Calculated properties

vdW-DF2 run on Co3Pd3Ni [R3m], (11-20) surface, 6.5 Å film finished: work function = 4.58 eV